First-principles data

## Zn₄HfAg in P6/mmm, keeping the MgHfZn₄ lattice
DFT (LDA) results
theoretical band gap: 0.00 eV

## ordered Ga₀.₆Al₀.₄N in I4̄m2
DFT (LDA) results
formation energy: -1.19 eV per atom

## InAlTeS₅ in P1, keeping the InGaTeS₅ lattice
DFT-HSE06 results
theoretical smallest direct gap: 3.137 eV

## PtIn2 in Fm-3m, +1.5% shear strain between [110] and [001]
N12 results
density of states within about 0.2 eV of the Fermi level: 0.381 states/eV per atom
mean Fermi velocity: 11.32 10⁵ m/s
energy relative to the unstrained cell: 0.574 meV/atom
shear stress: 0.492 GPa